DFT (PBEsol) run on Sn2GeSi in Pmm2, no. 25 finished: polycrystalline transverse sound velocity = 2.487 km/s, Debye temperature ΘD from the average sound velocity = 272.2 K
PET-OMat-S (machine-learned potential) run on Sr2Ca2Zn2BiAs3 in Cm, no. 8 finished: polycrystalline transverse sound velocity = 2.292 km/s, Debye temperature ΘD from the average sound velocity = 251.5 K
SevenNet-l3i5 (machine-learned potential) run on W3Pt6CoCu2 in Cmmm, no. 65 finished: polycrystalline transverse sound velocity = 2.232 km/s, Debye temperature ΘD from the average sound velocity = 304.9 K
r2SCAN meta-GGA run on MgCdHgSe3 in Cm finished: polycrystalline transverse sound velocity = 1.657 km/s, Debye temperature ΘD from the average sound velocity = 182.6 K
DFT (PBEsol) run on Ti5Co in P4/mmm, no. 123 finished: polycrystalline transverse sound velocity = 3.043 km/s, Debye temperature ΘD from the average sound velocity = 409.8 K
SevenNet-0 (machine-learned potential) run on Cd2MgZn3Te6 in P1, no. 1 finished: polycrystalline transverse sound velocity = 1.521 km/s, Debye temperature ΘD from the average sound velocity = 159.7 K
SevenNet-l3i5 (machine-learned potential) run on La4Se3SCl4 in Pm finished: polycrystalline transverse sound velocity = 2.058 km/s, Debye temperature ΘD from the average sound velocity = 234.5 K
DFT (PBEsol) run on GaAlBAs3 in Imm2, no. 44 finished: polycrystalline transverse sound velocity = 3.328 km/s, Debye temperature ΘD from the average sound velocity = 408.3 K, hole conductivity effective mass (directional harmonic mean) = 0.173 m0
DFT-LDA run on CaZn3O4 in Pm-3m, no. 221 finished: polycrystalline transverse sound velocity = 3.746 km/s, Debye temperature ΘD from the average sound velocity = 572.3 K
DFT (PBEsol) run on B2Ga2Al3P7 in R3m, no. 160 finished: polycrystalline transverse sound velocity = 4.288 km/s, Debye temperature ΘD from the average sound velocity = 543.3 K
DFT (PBEsol) run on TaRu3AlZn in I4/mmm, no. 139 finished: polycrystalline transverse sound velocity = 3.088 km/s, Debye temperature ΘD from the average sound velocity = 425.9 K
HSE06 hybrid DFT run on InB3N4 in Pm, no. 6 finished: polycrystalline transverse sound velocity = 4.984 km/s, Debye temperature ΘD from the average sound velocity = 806.6 K